Computed values

According to PBE, hexagonal SrIn2 [P63/mmc] has a lattice constant a of 5.098 Å, a lattice constant c of 8.147 Å, a density of 5.745 g/cm³, a mean distance to the nearest neighbour of 3.151 Å, a shortest distance from In to its first shell of neighbours of 3.036 Å and a longest distance from In to its first shell of neighbours of 3.804 Å.
At the optB88-vdW level, trigonal VSnSe2S2 [P3m1] shows a density of states within about 0.2 eV of the Fermi level of 0.399 states/eV per atom, a spin polarisation near the Fermi level of 75.67 % and a largest spin moment on one atom of 1.181 μB.
According to GFN1-xTB (tight binding), trigonal NbWSe4 [P-3m1] has a density of states within about 0.4 eV of the Fermi level of 0.584 states/eV per atom.
At the r2SCAN+rVV10 level, trigonal PbSiP2 [P3m1] (-1.6% equibiaxial strain in (0001)) shows a theoretical smallest direct gap of 1.049 eV.
According to MACE-MPA-0 (machine-learned potential), Tl2ClI [Amm2] (-4.5% uniaxial strain along [100]) has a volume of 39 Å³ per atom.
At the PBE level, rhombohedral VCrO3 [R32] (remark: not the ground state) shows a formation energy of -2.1 eV per atom.
At the PET-OMat-S (machine-learned potential) level, rhombohedral InAlN2 [R-3m] (in the unit cell of ScAlN2) shows a shear modulus (Hill average) of 153.2 GPa, a Young's modulus (Hill average) of 386.6 GPa, an elastic constant C11 of 473.9 GPa, an elastic constant C12 of 188.1 GPa, an elastic constant C13 of 132.6 GPa and an elastic constant C33 of 584.7 GPa.
At the PBEsol level, AlB2-type ScB2 shows a density of states within about 0.2 eV of the Fermi level of 0.307 states/eV per atom, a mean Fermi velocity of 6.080 10⁵ m/s, a Drude plasma energy (mean over directions) of 5.691 eV, a Drude plasma energy (in the basal plane) of 5.823 eV, a Drude plasma energy (along c) of 5.416 eV and a resistivity times mean free path, ρλ (mean over directions) of 9.598 10⁻¹⁶ Ω m².
At the PBEsol level, CdCu4S5 [R3m] shows a formation energy of -0.2 eV per atom.
At the r2SCAN level, CsCl-type AlPd (+1.6% uniaxial deformation along [110]) shows a density of states within about 0.2 eV of the Fermi level of 0.299 states/eV per atom.
In experiments on SnO2 (P42/mnm), the Debye temperature is 570 K. At the PBE level, rutile SnO2 shows an elastic Debye temperature of 508.5 K.
At the PBEsol level, rhombohedral SnSi3O8 [R3m] shows a formation energy of -2.3 eV per atom.
According to LDA, trigonal GaBNSb [P3m1] (remark: doubtful) has a mean Fermi velocity of 8.697 10⁵ m/s.
According to PBEsol, trigonal BaNa2S2 [P-3m1] (in the unit cell of BaAg2S2) has a mean electron effective mass of 0.64 electron masses.
At the WC level, a two-dimensional crystal of Pb2SSe (both in-plane lattice constants changed by -0.75%) shows an energy relative to the unstrained cell of 1.401 meV/atom and a mean in-plane stress, positive in tension of -0.667 N/m.
According to rev-vdW-DF2, hexagonal SnReTe4 [P-6m2] has a density of 7.947 g/cm³, a mean distance to the nearest neighbour of 2.895 Å, a lattice constant a of 3.703 Å, a lattice constant c of 14.35 Å and a mean distance from the Te site to its 3 nearest neighbours of 2.895 Å.
Experimentally, unstrained AlN (P63mc) has a band gap of 6.0 eV (direct). At the r2SCAN level, layered hexagonal AlN [P63/mmc] (-0.75% equibiaxial strain in (10-10)) shows a theoretical band gap of 4.1 eV.
According to HSE06@PBE, a two-dimensional crystal of BN (both in-plane lattice constants changed by +1%) has a theoretical band gap of 5.7 eV.
According to PBEsol, orthorhombic SnGe7 [Amm2] (-1% uniaxial deformation along [100]) has a longest distance from Sn to its first shell of neighbours of 2.596 Å and a mean transverse strain of 0.262 %.
According to PBE, monoclinic TaSiC2 [Pm] (-0.75% uniaxial deformation along [001]) has a density of states within about 0.4 eV of the Fermi level of 0.350 states/eV per atom, an energy relative to the unstrained cell of 0.422 meV/atom and a uniaxial stress, positive in tension of -1.570 GPa.
At the vdW-DF-C09 level, a sheet of Mo3SnSe8 shows a formation energy of -0.3 eV per atom.
According to HSE06@PBE, orthorhombic HfSn3O8 [Pmmm] has a theoretical band gap of 2.4 eV.
According to LDA, tetragonal La3Si2 [P4/mbm] (at 3 GPa) has a density of states within about 0.2 eV of the Fermi level of 1.106 states/eV per atom.
At the PBE level, rhombohedral BiRuO3 [R3c] (remark: without LO-TO splitting) shows a highest zone-center phonon frequency of 524 cm⁻¹.